r2SCAN, with faces that a learned potential relaxed and DFT didn't gives the barium magnesium fluoride BaMgF₄ (Cmc2₁) an E_f (5 nm NP, from slabs relaxed by MLIP, not DFT) of -3.937 eV per atom.